[r²SCAN-D4//ωB97X-D3(BJ)] the gas-phase dissociative electron attachment e⁻ + MoCp(allyl)(CO) → Mo(allyl)(CO) + Cp⁻ (remark: not checked against measurements; a ground state's spin is unsure): Eth (thermochemical, 0 K) = 2.61 eV
[PBEsol (partly with r²SCAN force constants) + T-matrix and Boltzmann transport] GaN (gallium nitride), Cd incorporated on the Ga sublattice, charge -1, defect conc. 1E20 cm-3, w/o free-carrier scattering (remark: the same calculation in r2SCAN missed its lab check on dopants that give free carriers; the defect's scattering is probably a little low): average phonon-defect scattering rate at 1 THz due to force-constant changes only = 0.044 ns⁻¹, average phonon-defect scattering rate at 1.5 THz due to force-constant changes only = 0.24 ns⁻¹, average phonon-defect scattering rate at 2 THz due to force-constant changes only = 0.87 ns⁻¹, average phonon-defect scattering rate at 3 THz due to force-constant changes only = 12 ns⁻¹, average phonon-defect scattering rate at 4 THz due to force-constant changes only = 75 ns⁻¹, average phonon-defect scattering rate at 6 THz due to force-constant changes only = 34 ns⁻¹
[r²SCAN] beta-gallium oxide (C2/m, No. 12), Si incorporated on the Ga sublattice, charge +1, at a 4-fold site of Ga, Cs symmetry, local vibrational mode: the 3rd highest of 4 (remark: its lab check passed, but had no case like this; may lie within the host's longitudinal optical band): isotopic shift Δν in the harmonic approximation (³⁰Si relative to ²⁸Si at the Si atom of the defect) = -8.4 cm^-1
[ωB97X-D3(BJ)] gaseous SnH3(vinyl)⁺, doublet, rearranged, cation of: trihydrido(vinyl)tin: Hirshfeld atomic charge of Sn = 0.64 e, Hirshfeld spin density on Sn = 0.70
[HSE] alpha-alumina, interstitial O, net magnetization 1 μB (q = -1), 0 μB (q = -2) (remark: one charge is never the lowest (negative U)): mass-weighted displacement ΔQ between charge states -1 and -2 = 3.46 amu^½ Å, largest shift in atomic position between the relaxed -1 and -2 charge states = 0.36 Å
[GGA-PBEsol] TaC (tantalum carbide) (Fm-3m, No. 225), oxygen atoms randomly occupying carbon lattice sites, c = 5.8/100 per lattice site, or 12% relative to C sites only: density = 14.6 g/cm³, relative volume difference from the pristine crystal with the same number of sites (uncertain by 0.5 percentage points or more) = 0.6 %
[PBEsol + Landauer transport] the Σ25 (534)[11-2] symmetric tilt grain boundary in fcc Ir (remark: the same calculation in r2SCAN missed its lab check): resistance–area product (RA) = 0.570 fΩ m², mean electron reflectance = 52.8 %, areal Landauer conductance = 0.9257 ×10¹⁵ S/m²
[GGA-PBEsol] yttrium-doped Hf0.5Zr0.5O2, monoclinic P21/c polymorph, 18.8% cation-site substitution, 4.69% of O sites vacant as compensation, zero stress, one Hf13Zr13Y6O61 special quasirandom structure (SQS): average clamped static dielectric constant = 18.5, lowest principal clamped static permittivity ε^S = 16.3, intermediate principal static dielectric constant at constant strain = 19.0, largest principal static εr at constant strain = 20.1
[r²SCAN molecular dynamics] uncovered Cu(111) substrate, one impact of a neutral 25 eV Ar atom, θi = 0° from the normal, aim point 0.1 Å off the topmost Cu, impact parameter b = 0.10 Å (top Cu) and 1.36 Å (Cu, 2.1 Å deep), T_slab = 0 K (remark: not checked against measurements; a longer run might end differently; one trajectory, not a mean): number of substrate bonds left broken = 0.00
[RPBE ΔSCF on r²SCAN+rVV10 geometries] Mo(110)-(2×1) with 0.5 ML of O in threefold hollow sites, C atom (bonded to 3 H and N; one of 8 alike) of intact adsorbed Hf(NMe2)4, adsorbed at a surface density of 0.89 × 10¹⁴ per cm² (remark: its lab check passed, but had no case like this; partly dissociated, with a bond stretched by over 18%; at best metastable, as a reacted form is lower; the hole is probably overscreened in this small cell; a charge-transfer final state, so the main line may lie higher): binding energy Eb of the carbon 1s level with respect to the Fermi energy after calibration to one experimental line = 286.16 eV
[r²SCAN+rVV10] oxygen-deficient wurtzite Zn0.67Mg0.33O (4.17% of O sites vacant, no charge compensation), zero stress, one Zn32Mg16O46 special quasirandom structure (SQS): density = 4.852 g/cm³, effective polar phonon frequency perpendicular to the c axis = 430 cm^-1, effective polar phonon frequency (∥ c) = 400 cm^-1
[optB88-vdW//rev-vdW-DF2] the reaction CH3C(C)C(CH2)CH3* + O* → CH3C(CH2)C(C)CH2* + OH* on Ru(10-15) (remark: not checked against measurements): reaction energy with each species adsorbed separately = -0.07 eV
[HSE06-D3(BJ)//r²SCAN+rVV10] bare Si(111)-(2×2) surface with adatoms, reaction SiH2Cl2(g) → SiH2Cl* + Cl* (dissociative adsorption; SiH2Cl goes to the Si rest atom and Cl to the Si adatom) at an adatom and the nearest rest atom (bare Si and bare Si), 1.54 nm² supercell (remark: not checked against measurements): pre-reaction adsorption energy, negative when bound = -0.52 eV, overall reaction energy, from the separated reactants to the product = -2.40 eV
[PBEsol on rescaled r²SCAN geometries] CuAl2 (copper dialuminide) (I4/mcm, No. 140), one C atom captured by the Al monovacancy, C coordinated by 4 Al, vacancy formation energy included, referenced to diamond and elemental Al (remark: not checked against measurements): solution energy without ZPE correction = 2.65 eV
[PBEsol on HSE06 geometries] alpha-quartz silica, interstitial C atom, charge +1, spin 1/2, about C1 symmetry, nucleus: Si with 3 O at 1.58 to 1.59 Å and 1 C at 2.00 Å, 2.64 Å from the atom with the most spin (remark: a lower, rearranged state exists; the isotropic part lacks core polarization): A_iso(²⁹Si) = -165 MHz, b(²⁹Si) (A∥ = a + 2b) = -13.8 MHz
[harmonic transition-state theory on RPBE//rev-vdW-DF2] the reaction AlH(N(CH3)3)* → AlH* + N(CH3)3* on Al/Sc-terminated Al3Sc(111): base-10 logarithm of the forward reaction rate constant in s⁻¹ at 200 °C = 9.7, base-10 logarithm of the forward reaction rate constant in s⁻¹ at 300 °C = 10.4, base-10 logarithm of the forward reaction rate constant in s⁻¹ at 400 °C = 10.8, 300 °C reverse rate constant per site at unit coverages, log10(k/s⁻¹) = 10.4